First-principles data

compound  case  method  smallest-magnitude principal value of the ¹³C hyperfine tensor [MHz]  principal ¹³C hyperfine coupling constant of intermediate magnitude [MHz]  ¹³C hyperfine tensor eigenvalue with the largest absolute value [MHz]  core-polarization contribution to the ¹³C isotropic hyperfine coupling constant [MHz]
diamond (C)  substitutional aluminum impurity paired with a substitutional sulfur impurity, charge 0, spin 1/2, about Cs symmetry, nucleus: C with 4 C at 1.51 to 1.55 Å, 3.92 Å from the atom with the most spin, mean of 2 alike  HSE  28.3  28.6  34.1  -1.00